Calculated properties

* 3C-carborundum, point defect Zn(Si), uncharged, 2 unpaired e⁻: r²SCAN (remark: rough, as its spin state depends on the k-points) off-centre shift of zinc relative to the lattice site 0.06 Å